formula; symmetry; method; result
Ga₃B₂P₅; Imm2; PBEsol; "longitudinal speed of sound in a polycrystal 7.332 km/s; transverse speed of sound in a polycrystal 4.415 km/s; elastic Debye temperature 573.9 K"
WMoSi₂C₄; P3m1; r2SCAN; volume 11.5 Å³/atom